DFT results

Crystal, Symmetry, System, Theory, Remark, Result
Ga₂Al₅As₇, Imm2, "neutral interstitial aluminum (Alᵢ), 28-atom host supercell", HSE, -, calculated gap between the highest occupied and lowest unoccupied levels 0.000 eV
α-AgVO₃(001) slab, -, 7.9 Å slab, HSE, -, E_vac − E_VBM 7.64 eV
ordered Ba₀.₅Sr₀.₅MgSi, P4mm, "antimony substituting for silicon (SbSi) (site 2 of 2), site fraction 1/16", GGA-PBEsol, doubtful, density of electronic states g(E) within roughly 0.4 eV on either side of the Fermi level 0.278 states/eV per atom
CdSiAs₂, P4̄m2, "neutral arsenic vacancy (VAs), 32-atom host supercell", HSE, -, density of electronic states g(E) within roughly 0.4 eV on either side of the Fermi level 0.153 states/eV per atom
GdPd₂Si(100) slab, Pnma, 3.7 Å slab, HSE, -, density of electronic states g(E) within roughly 0.2 eV on either side of the Fermi level 0.490 states/eV per atom; spin polarization ratio near the Fermi energy 31.74 %; maximum local spin moment 7.128 Bohr magnetons
Y3Ag2In, P4/mmm, "(110) surface, 7.6 Å film", GGA-PBEsol, -, E_surf 1.11 J m-2
trirutile MgBi₂O₆, -, "fluorine substituting for oxygen (FO) (site 1 of 2), site fraction 1/24", LDA, -, calculated gap between the highest occupied and lowest unoccupied levels 0.000 eV
La₂HfRuAs₂O₂, P4̄m2, -, PBEsol+DMFT, -, max. long-lived d moment (PM state) 0.196 Bohr magnetons; largest instantaneous d-shell magnetic moment 1.528 Bohr magnetons; effective mass enhancement 1.173
Sc₆InAl₅, C2/m, "gallium substituting for aluminum (GaAl) (site 3 of 3), site fraction 1/10", GGA-PBEsol, -, substitutional energy -0.30 eV
Sc₈SnSb₅, I4̄, "neutral tin-on-antimony antisite (SnSb) (site 2 of 2), 28-atom simulation cell, with respect to the elemental phases", SevenNet-0 (machine-learned potential), -, E_f 0.48 eV
Pb4SnTe5, Immm, -, GGA-PBEsol, -, VRH shear modulus G 28.04 GPa; VRH Young's modulus 69.70 GPa; Hill-averaged Poisson ratio 0.243; longitudinal wave velocity of the polycrystalline aggregate 3.215 km/s; isotropic aggregate VS 1.874 km/s
InBiTe₂, Cm, -, r²SCAN, -, VRH shear modulus G 10.90 GPa; VRH Young's modulus 27.79 GPa; Hill-averaged Poisson ratio 0.274; longitudinal wave velocity of the polycrystalline aggregate 2.277 km/s; isotropic aggregate VS 1.270 km/s; θD from elastic constants 128.0 K
double perovskite Ba₂LuBiO₆, -, "neutral oxygen vacancy (VO), 30-atom simulation cell, with respect to the elemental phases", GAM, doubtful: it includes the strain energy of another functional's geometry, E_f 2.31 eV
NaSnF2Br, P21/m, "(010) surface, 4.0 Å film", MVS, -, E_vac − E_VBM 6.23 eV
Ir₃Rh₃Al₈, Pm, -, LDA, doubtful: it includes the strain energy of another functional's geometry, formation energy referenced to the R3̄m phases of Ir₃Al₄ and Rh₃Al₄ 10.87 meV atom⁻¹
FeBi₂, I4/mcm, -, rMS-RPBEl, -, density of electronic states g(E) within roughly 0.4 eV on either side of the Fermi level 0.677 states/eV per atom; spin polarization ratio near the Fermi energy -46.38 %; maximum local spin moment 2.640 Bohr magnetons